α-AlF3(01-12), 5c site, top Al atom (originally bonded to 5 F) carrying 1 Me2amd (the surface has 1 F fewer; Me2amd = N,N'-dimethylacetamidinate), 1.92 nm² cell; r2SCAN+rVV10; Bader partial charge on the aluminum atom: 2.64 e; combined Bader charge of the ligands: -0.75 e; Al atom outward displacement: 0.26 Å; shortest bond distance from the Al atom to the surface: 1.79 Å; number of remaining Al–surface bonds: 5
fluorinated (0001)-oriented alpha-phase Al2O3, fluorine areal density 15.3×10¹⁴ cm⁻², top Al atom (originally bonded to 3 O and 3 F), 1.37 nm² cell; r2SCAN+rVV10; Bader partial charge on the aluminum atom: 2.62 e; shortest bond distance from the Al atom to the surface: 1.76 Å
Al on Ti's site in a stack of amorphous HfO2 between TiN(111) electrodes with 5.2 more O per nm², in the electrode's outer plane at interface 1, at a site bonded to 3 N + 3 O, 8.6×10¹³ per cm²; PBEsol (remark: one site in one model); QTAIM atomic charge of Al: 2.51 e